With r2SCAN+rVV10, we obtain for K₃OBr in Pm3̄m a net spin moment of 0.00 Bohr magnetons per atom.
With optB86b-vdW, we obtain for CuAlCl4 in P-42c a net spin moment of 0.00 Bohr magnetons per atom.
With r²SCAN, we obtain for NaCu₄As₂ in R3̄m a net spin moment of 0.00 Bohr magnetons per atom.
With r²SCAN, we obtain for RhGaAl₂ in P4₂/mnm a net spin moment of 0.00 Bohr magnetons per atom.